Crystal & Space group & Case & Functional & Remark & Result \\
\hline
TiAg8 & I4/mmm & - & vdW-DF-cx & doubtful: it includes the strain energy of another functional's geometry & E$_{form}$ 0.07 eV/atom \\
SnGe$_{3}$Se$_{3}$Te & Amm2 & ε$_{biax}$ = +1% in the (100) plane & HSE06 & - & threshold energy for strong absorption (10 per micrometer) 1.162 eV; power reflection coefficient at 589 nm 61.75 %; refractive index at a wavelength of 589 nm 5.346; k at 589 nm 3.954; refractive index at a wavelength of 193 nm 1.268; k at 193 nm 1.891 \\
ZnPbTi$_{4}$N$_{2}$ & P$\bar{6}$m2 & ε$_{biax}$ = -0.8% in the (0001) plane & LDA & - & calculated E$_{gap}$ 0.00 eV \\
ordered AlSb$_{0.5}$P$_{0.5}$ & I$\bar{4}$2d & at a pressure of 0.5 GPa & PBEsol & - & V/N 25.5 Å³ per atom \\
Co2Ag2Cu3 & R3m & - & PBEsol+DMFT & - & maximum long-time d-shell magnetic moment in the paramagnetic phase 1.270 Bohr magnetons; largest instantaneous d-shell moment m$_{inst}$ 1.748 Bohr magnetons; quasiparticle mass renormalisation 3.530 \\
Hf$_{2}$Ni$_{2}$Au & P4/mbm & ε$_{biax}$ = -3% in the (100) plane & r²SCAN & - & V/N 15.3 Å³ per atom \\
B2 IrAl & Pm$\bar{3}$m & ε$_{biax}$ = -0.75% in the (111) plane & PET-OMat-S (machine-learned potential) & - & V/N 13.6 Å³ per atom \\
Cs$_{2}$LiRhF$_{6}$ & P$\bar{3}$m1 & ε_[11$\bar{2}$0] = +1%, uniaxial & HSE06 & - & calculated min. direct gap 4.798 eV \\
Pd$_{2}$CoNiSb$_{8}$ & P$\bar{1}$ & ε$_{biax}$ = +1.5% in the (001) plane & r2SCAN+rVV10 & - & density of states within about 0.4 eV of the Fermi energy 0.430 states/eV per atom; strain energy 5.892 meV/atom; half-trace of the in-plane stress tensor (compression negative) 2.580 GPa \\
TiPd$_{2}$Ag$_{4}$ & C2/m & at a pressure of 20 GPa & WC & - & density of states within about 0.2 eV of the Fermi energy 0.447 states/eV per atom \\
Rh$_{4}$Co$_{5}$Ni & P$\bar{6}$m2 & - & PBEsol & - & cell parameter a 2.587 Å; cell parameter along the c axis 20.46 Å; volumetric mass density 10.71 g cm⁻³; mean nearest-neighbor separation 2.479 Å \\
MgTl$_{2}$CdF$_{6}$ & P4/mmm & at a pressure of 3 GPa & HSE06 & - & V/N 15.2 Å³ per atom \\